{"compound": "Pt4IrSc5", "space_group": "P4/mmm, No. 123", "system": "neutral missing iridium atom (VIr), 40-atom cell", "method": "GGA-PBEsol", "DOS within ~0.4 eV of E_F [states/eV per atom]": 0.646}
{"compound": "AgCuSbS4", "space_group": "Imma", "method": "r²SCAN", "DOS within ~0.4 eV of E_F [states/eV per atom]": 0.371}
{"compound": "La2CrO6", "space_group": "C2/c", "system": "(001) surface, 12.0 Å film", "method": "r2SCAN+rVV10", "γ_surf [J/m²]": 0.91}
{"compound": "PtRh2Sc", "space_group": "P4/mmm, No. 123", "system": "zirconium incorporated on the scandium sublattice (ZrSc), 1 in 8", "method": "r²SCAN", "lattice parameter a [Å]": 3.949, "unit cell dimension c [Å]": 3.881, "doped-site bond distance d_avg, averaged over the 12 nearest neighbours [Å]": 2.783, "change in average atomic volume [%]": 0.343}
{"compound": "Sc3YSb3Te", "space_group": "Amm2, No. 38", "method": "PET-OMat-S (machine-learned potential)", "bulk modulus K [GPa]": 63}
{"compound": "Al6Rh2CoRu3", "space_group": "Cmmm, No. 65", "system": "iridium incorporated on the cobalt sublattice (IrCo), 1 in 4", "method": "HSE", "DOS within ~0.4 eV of E_F [states/eV per atom]": 0.268}
{"compound": "Al8V4Sc", "space_group": "I4/mmm, No. 139", "system": "gallium incorporated on the aluminum sublattice (Ga_Al) (10-fold site), 1 in 16", "method": "r²SCAN", "DOS within ~0.4 eV of E_F [states/eV per atom]": 0.598}
{"compound": "Sn2GaMgBa", "space_group": "I-4m2, No. 119", "method": "PET-OMAD-S (machine-learned potential)", "formation enthalpy [eV atom⁻¹]": -0.42}
{"compound": "ordered CdS0.5Se0.5", "space_group": "Pmmn, No. 59", "method": "PET-OMAD-S (machine-learned potential)", "volume per atom [Å³/atom]": 21.0}
{"compound": "MgLa2Al", "space_group": "P4/mmm", "system": "neutral Mg-on-Al antisite, 32-atom cell, from the pure elements", "method": "HSE", "remark": "doubtful: it includes the strain energy of another functional's geometry", "defect formation energy [eV]": 0.46}
{"compound": "BiCu7O12", "space_group": "Im-3, No. 204", "system": "neutral missing copper atom (VCu) (4-fold site), 40-atom cell, from the pure elements", "method": "GGA-PBEsol", "defect formation energy [eV]": 4.49}
{"compound": "Ge2SbS3", "space_group": "P21/m, No. 11", "system": "2D sheet, 2 layers", "method": "r2SCAN+SOC", "DOS within ~0.2 eV of E_F [states/eV per atom]": 0.155}
{"compound": "Zr5Si2As", "space_group": "Fmmm, No. 69", "system": "neutral nitrogen at an interstitial site (N_i), 32-atom cell, from the pure elements", "method": "LDA", "remark": "doubtful: it includes the strain energy of another functional's geometry", "defect formation energy [eV]": -3.38}
{"compound": "Co3Mn2Ge", "space_group": "P-3m1, No. 164", "system": "gallium incorporated on the germanium sublattice (GaGe), 1 in 6", "method": "r²SCAN", "ΔE_sub [eV]": 0.18}
{"compound": "SrCaS2O8", "space_group": "P-3m1", "system": "Cl substituting for O (1-fold site), 1 in 24", "method": "r²SCAN", "net spin magnetic moment per cell [μ_B]": 1, "highest spin magnetic moment among all atomic sites [μ_B]": 0.262}
{"compound": "CoWZrSi2", "space_group": "I-4m2, No. 119", "method": "PBEsol+DMFT", "largest paramagnetic-state d-shell local moment at long times [μ_B]": 0.619, "maximum instantaneous local moment of a d shell [μ_B]": 1.521}